clean (010) face of orthorhombic NiSi (Pnma, shortest axis b), N atom (bonded to 2 C and Zr; one of 2 alike) of intact adsorbed Zr(NEtMe)4, surface coverage 0.44 nm⁻² / r²SCAN on r²SCAN+rVV10 geometries (remark: the thin slab distorts; the surface is metastable, as it has a lower form; partly dissociated, with a bond stretched by over 18%) / initial-state Bader charge of N (no core hole): -1.24 e / N Bader charge (core-hole state, incl. hole charge): -1.19 e / Bader electrons gained by the adsorbate upon core-hole creation (overestimates the charge transfer): 0.58
pristine W(110), N atom (bonded to 2 C and Si, and to W of the surface; one of 3 alike) of intact adsorbed SiH(NMe2)3, surface coverage 0.88 nm⁻² / r²SCAN on r²SCAN+rVV10 geometries (remark: at best metastable, as a reacted form is lower) / initial-state Bader charge of N (no core hole): -1.47 e / N Bader charge (core-hole state, incl. hole charge): -1.32 e / Bader electrons gained by the adsorbate upon core-hole creation (overestimates the charge transfer): 0.64
clean β-Si₃N₄(0001) slab, surface N atom (bonded to H and 2 Si; 0.3 Å below the adsorbate-free surface's top heavy atom) beside reacted C2H6 (split into C2H5 (on Si) and H (on N)), surface coverage 0.67 nm⁻² / r²SCAN on r²SCAN+rVV10 geometries (remark: the surface is metastable, as it has a lower form; other products may be lower) / initial-state Bader charge of N (no core hole): -1.96 e / N Bader charge (core-hole state, incl. hole charge): -1.55 e
α-cristobalite SiO₂(101) slab with a surface F density of 4.9 atoms/nm², N atom (bonded to 2 C and Sn, and to Si of the surface) of intact adsorbed Sn(NMe2)4, surface coverage 0.61 nm⁻² / r²SCAN on r²SCAN+rVV10 geometries / initial-state Bader charge of N (no core hole): -1.33 e / N Bader charge (core-hole state, incl. hole charge): -1.24 e / Bader electrons gained by the adsorbate upon core-hole creation (overestimates the charge transfer): 0.13
gallium(III) nitride (GaN), Ca–H complex (Ca_Ga–Hᵢ), charge 0, atom: N with 1 H at 1.02 Å, 3 Ga at 2.00 to 2.01 Å and 1 Ca at 2.28 Å, 1.0 Å from the defect / r2SCAN / ground-state partial charge on nitrogen from Bader analysis: -1.57 e / defect-induced change in the Bader charge on nitrogen: 0.04 e
BN (F-43m), C on B's site next to Mg on B's site, charge -2 / r2SCAN / atoms-in-molecules (AIM) charge of one nitrogen atom 2.6 Å from the defect's center: -2.24 e / atoms-in-molecules (AIM) charge of one boron atom 2.6 Å from the defect's center: 2.21 e / atoms-in-molecules (AIM) charge of one nitrogen atom 2.7 Å from the defect's center: -1.86 e / Bader charge of one B atom 2.7 Å from the defect center (lower value of the 2 types at that distance): 2.09 e / q_Bader(B) for one atom 2.7 Å from the defect center (higher of 2 distinct values at this distance): 2.20 e / atoms-in-molecules (AIM) charge of one nitrogen atom 2.9 Å from the defect's center: -2.23 e
wurtzite ZnO(10-10) face after fluorination to 11.9 F atoms per nm², N atom (bonded to 2 C and Si) of intact adsorbed SiMe2(NMe2)2, surface coverage 0.75 nm⁻² / r²SCAN on r²SCAN+rVV10 geometries (remark: the surface is metastable, as it has a lower form; a bond of the surface opens) / initial-state Bader charge of N (no core hole): -1.52 e / N Bader charge (core-hole state, incl. hole charge): -1.32 e / Bader electrons gained by the adsorbate upon core-hole creation (overestimates the charge transfer): 0.12
monoclinic ZrO₂(-111) hydroxylated to 4.5 bridged OH groups/nm², N atom (bonded to H, C and Si, and to Zr of the surface) of intact adsorbed SiH2(NHtBu)2, surface coverage 0.75 nm⁻² / r²SCAN on r²SCAN+rVV10 geometries (remark: a bond of the surface opens) / initial-state Bader charge of N (no core hole): -1.57 e / N Bader charge (core-hole state, incl. hole charge): -1.39 e / Bader electrons gained by the adsorbate upon core-hole creation (overestimates the charge transfer): 0.21
bare (10-10) face of AlN, surface N atom (bonded to 2 Al, and to C of the adsorbate; 0.1 Å above the adsorbate-free surface's top heavy atom) beside intact adsorbed W(CO)6, surface coverage 1.08 nm⁻² / r²SCAN on r²SCAN+rVV10 geometries (remark: at best metastable, as a reacted form is lower; a bond of the surface opens) / initial-state Bader charge of N (no core hole): -1.92 e / N Bader charge (core-hole state, incl. hole charge): -1.53 e
amorphous Al₂O₃ with a surface OH density of 7.2 nm⁻², N atom (in C12H31MoN4; bonded to C and Mo; one of 2 alike) of reacted Mo(NtBu)2(NMe2)2 (turned into C12H31MoN4 (with H from the slab, on O)), surface coverage 0.45 nm⁻² / r²SCAN on r²SCAN+rVV10 geometries (remark: one small patch, and a learned potential made the glass; the surface is metastable, as it has a lower form; other products may be lower) / initial-state Bader charge of N (no core hole): -1.10 e / N Bader charge (core-hole state, incl. hole charge): -1.05 e / Bader electrons gained by the adsorbate upon core-hole creation (overestimates the charge transfer): 0.11 / initial-state ΔBE(N 1s) range across like atoms (max − min): 0.11 eV
Ru(0001), with a full layer of H in fcc hollows, N atom (in C12H33HfN4, which has no bond to the surface; bonded to 2 C and Hf; one of 3 alike) of reacted Hf(NEtMe)4 (turned into C12H33HfN4 (with H from the slab, with no bond to the surface)), coverage 0.63 per nm² / r²SCAN on r²SCAN+rVV10 geometries (remark: other products may be lower) / initial-state Bader charge of N (no core hole): -1.29 e / initial-state ΔBE(N 1s) range across like atoms (max − min): 0.41 eV